Formula & Case & Theory & Remark & In 3d core-level binding energy shift relative to the In average in the defect-free film [eV] \\
\hline
amorphous InGaZnO4 & In atom (with a share of the trapped electrons; neighbours O at 2.10, 2.14, 2.17 and 2.38 Å; nearest metal In at 2.80 Å; 2.7 Å from the defect) at interstitial H (charge -1; as a hydroxyl; nearest metals Zn at 2.2 Å, Ga at 2.4 Å, Ga at 2.6 Å, In at 2.7 Å and Ga at 3.1 Å) & HSE06 ΔSCF on r²SCAN geometries & not checked against measurements; a learned potential made the glass; the structure isn't a minimum in HSE06; metals trap two of the electrons, and in HSE06 such forms are almost never as stable as charge +1; includes a lasting rearrangement of the glass; without the cell's charged background, about 0.2 eV higher per unit of positive charge & -0.43 \\
amorphous In2O3 & In atom (with a share of the trapped electrons; neighbours O at 2.07, 2.18, 2.21 and 2.30 Å; nearest metal In at 2.97 Å; 4.66 Å from the defect) at interstitial H (charge -1; as a hydroxyl; nearest metals In at 2.4 Å, In at 2.5 Å, In at 2.6 Å, In at 2.8 Å and In at 3.1 Å) & HSE06 ΔSCF on r²SCAN geometries & not checked against measurements; a learned potential made the glass; the structure isn't a minimum in HSE06; metals trap two of the electrons, and in HSE06 such forms are almost never as stable as charge +1; includes a lasting rearrangement of the glass; without the cell's charged background, about 0.2 eV higher per unit of positive charge & -0.11 \\